Computed values

(11-20) HfVN2 surface (P-6m2, hexagonal), 8.9 Å film
functional: PBE
DOS within ~0.2 eV of E_F: 0.572 states/eV per atom

ZrNi, thin (010)-oriented layer, about 15 Å thick, with Ti for the outermost Zr
functional: PBE
DOS within ~0.2 eV of E_F: 1.010 states/eV per atom

(110) NiAg surface (Pm-3m, cubic), 8.5 Å film
functional: PBE
DOS within ~0.2 eV of E_F: 1.396 states/eV per atom
maximum local spin moment: 0.479 μB

(001) tantalum metal surface (Im-3m, cubic), 14.8 Å film
functional: rVV10
DOS within ~0.2 eV of E_F: 0.957 states/eV per atom

nickel monosilicide, thin (010)-oriented layer, about 10 Å thick, with Pt for the outermost Ni
functional: PBE
DOS within ~0.2 eV of E_F: 0.282 states/eV per atom

chromium diboride, thin (11-20)-oriented layer, about 7 Å thick, with W for the outermost Cr
functional: PBE
DOS within ~0.2 eV of E_F: 0.657 states/eV per atom
maximum local spin moment: 0.000 μB

TiSSe (P3m1), sheet, 2 layers
functional: PBEsol
DOS within ~0.2 eV of E_F: 0.247 states/eV per atom

CoNiCu (C2/m), (100) surface, 12.2 Å film
functional: PBEsol
DOS within ~0.2 eV of E_F: 1.110 states/eV per atom
spin polarisation near the Fermi level: -68.81 %
maximum local spin moment: 1.825 μB

RhMnS4 (P21/c), (010) surface, 8.2 Å film
functional: PBEsol
remark: doubtful
DOS within ~0.2 eV of E_F: 0.482 states/eV per atom

HfTiSi4 (F222, orthorhombic)
functional: PW91
DOS within ~0.2 eV of E_F: 0.347 states/eV per atom

(111) Cu3Au-type PtNi3 surface, 8.4 Å film
functional: PBE
DOS within ~0.2 eV of E_F: 1.666 states/eV per atom
spin polarisation near the Fermi level: -76.14 %
maximum local spin moment: 0.812 μB

CuAl (R-3m, rhombohedral)
functional: LDA
DOS within ~0.2 eV of E_F: 0.303 states/eV per atom
mean Fermi velocity ⟨v_F⟩: 9.745 10⁵ m/s

(11-20) ZrMoN2 surface (P-6m2, hexagonal), 8.9 Å film
functional: PBE
DOS within ~0.2 eV of E_F: 0.658 states/eV per atom

NiCuAl2 (P4/mmm, tetragonal)
functional: PBEsol
DOS within ~0.2 eV of E_F: 0.223 states/eV per atom
mean Fermi velocity ⟨v_F⟩: 9.280 10⁵ m/s

(100) ZrVP surface (Pnma, orthorhombic), 9.8 Å film
functional: r2SCAN
DOS within ~0.2 eV of E_F: 0.601 states/eV per atom

(100) calcium copper oxychloride surface (I4/mmm, tetragonal), 5.7 Å film
functional: PBEsol
remark: doubtful
DOS within ~0.2 eV of E_F: 0.254 states/eV per atom